| Compound | Symmetry | Functional | Remark | d_avg (Sn site to first-shell neighbours) [Å] |
|---|---|---|---|---|
| Sn2Au2Ba | P2_1/m, No. 11 | DFT-PBEsol | - | 2.784 |
| LiFeSn2O6 | R3 | hybrid DFT (HSE06) | not the ground state; doubtful: the result may have an error that comes from the set-up or the analysis | 2.050 |
| ordered Si0.75Sn0.25 | C2/m, No. 12 | DFT-PBEsol | - | 2.523 |
| ordered Sn0.5Ge0.5 | Cm, No. 8 | DFT (r2SCAN) | - | 2.949 |
| ordered Ge1.5Sn1.5C | Cm, No. 8 | DFT (r2SCAN) | - | 2.246 |
| Sn7C | Pm, No. 6 | DFT (r2SCAN) | - | 2.717 |